Simulation summary

ordered Si₀.₅Ge₀.₅ (P3̄m1), biaxially strained by +2.4% in the (112̄0) plane | BLYP | minimum optical phonon frequency ω_min at the Γ point (imaginary modes negative) 88.09 cm-1
Ga₅InN₆ (Cm) | r2SCAN meta-GGA | direction-averaged hole mass mh (harmonic mean) 0.462 m_e
WZrN₂ (P6̄m2) | GGA-PBE | density of electronic states g(E) within roughly 0.2 eV on either side of the Fermi level 0.201 states/eV per atom | avg. Fermi velocity vF 2.807 10⁵ m/s
ordered AlAs₀.₅P₀.₅ (P4̄m2), in the Ga₂AsP lattice | PBE0 | computed smallest direct gap 2.884 eV
CuAu-ordered GaSb₀.₅As₀.₅ | PBE0 | computed bandgap energy 1.31 eV [experiment: GaSb0.5As0.5 (alloy, F-43m): band gap = 0.81 eV]
Sr2TiSnO6 (Fm-3m), +1% biaxial strain in the (001) plane | revTPSS | computed bandgap energy 3.21 eV
HfTiCN (R3̄m), +1% uniaxial deformation along [112̄0] | GGA-PBEsol | a-axis length 3.133 Å | length of lattice vector c 30.37 Å | mass density 9.685 g cm⁻³ | average distance from each atom to its closest neighbor 2.181 Å | minimum first-shell coordination distance d_min of C 2.181 Å | longest C–neighbour distance in the first coordination sphere 2.232 Å
InLiTe₂ (R3̄m) | GGA-PBEsol (remark: without LO-TO splitting) | ω_max(Γ) 235 cm-1